Computed values

| Formula | Theory | Result |
|---|---|---|
| In$_{0.125}$Ga$_{0.875}$As$_{0.125}$Sb$_{0.875}$/In$_{0.4375}$Al$_{0.5625}$As$_{0.4375}$Sb$_{0.5625}$, coherently strained to (001)-oriented GaSb | HSE06 with spin–orbit coupling | conduction band discontinuity ΔE$_c$ (positive if higher in the second layer) 0.252 eV; valence band discontinuity ΔE$_v$ (positive if higher in the first layer) 0.452 eV; calculated bandgap of the first layer 0.404 eV; calculated bandgap of the second layer 1.11 eV |
| cubic lithium fluoride (100) on indium monoselenide (0001) [P6$_3$/mmc] | r2SCAN+rVV10 | work of separation (WoS) 0.204 J/m2; shortest interatomic distance across the interface 3.10 Å; interface dipole 0.187 eV |